Q: What does DFT-HSE06 give for an oxygen divacancy in monoclinic O2Zr (P2_1/c) (charge +1, spin 1/2, on the O site with 4 Zr at a mean 2.21 Å and the O site with 3 Zr at a mean 2.09 Å, about C1 symmetry, nucleus: Zr with 6 O at 2.05 to 2.18 Å, 4.14 Å from the atom with the most spin) (remark: not checked against measurements)?
A: The CQ(⁹¹Zr) is -64.2 MHz and the nuclear quadrupole coupling asymmetry η is 0.32.